Computed values

| Formula | Symmetry | Functional | Density [g/cm³] | Energy above competing phases [meV/atom] | Cohesive energy [eV/atom] |
|---|---|---|---|---|---|
| CsNbMoO6 | Ima2 | DFT (r2SCAN) | 4.88 | -15 | 5.81 |